Calculated properties

| formula | symmetry | system | functional | remark | result |
|---|---|---|---|---|---|
| β-silicon nitride | P63/m | antimony substituting for nitrogen, charge 0, on the N site with 3 Si at 1.73 to 1.74 Å, atom: Si with 3 N at 1.73 to 1.76 Å and 1 Sb at 2.38 Å, 1.9 Å from the defect | PBEsol ΔSCF on r²SCAN geometries | such values missed their lab check; the frozen core may make Si's shifts 10 to 20% too large | Si 2p BE shift vs. pristine crystal -0.88 eV |
| third transition state in the aqueous cleavage of the Ti-O bond of Ti(OH)2F-OTi(OH)3 (a cluster model of TiO2) by H2O2 (keeping its O-O bond) | - | 3 further explicit waters, etchant at 1 mol/L, a path on which the metal first binds the new group; at this point: Ti-O forms and 2 H transfers | ωB97M-V/SMD//B3LYP-D4 | - | Wiberg bond index of the Ti–O bond to the leaving group 1.15; q_IAO(central Ti) 1.51 e; intrinsic atomic orbital (IAO) charge of the departing oxygen -0.75 e; Ti-O WBO (bond being formed) 0.51 |